| formula | case | method | remark | avg. NN bond length at the I atom [Å] | magnitude of the I off-centring from the lattice site [Å] | average distance from the original host atom to its nearest neighbors before substitution [Å] |
|---|---|---|---|---|---|---|
| 2H-MoS2 (P63/mmc) with I on 6.25% of the S sites (2.3×10²¹ cm⁻³) | bulk layered crystal, periodic array of neutral dopants, at the undoped r2SCAN+rVV10 lattice, site symmetry 3m | r²SCAN+rVV10 | not checked against measurements | 2.781 | 0.39 | 2.405 |